Calculated properties

At the BEEF-vdW level, monoclinic Sc3TlIn2Te6 in C2/m, no. 12 shows an energy relative to the composition-weighted average of ScInTe2 and ScTlTe2 in their R-3m forms of 0.550 meV atom⁻¹.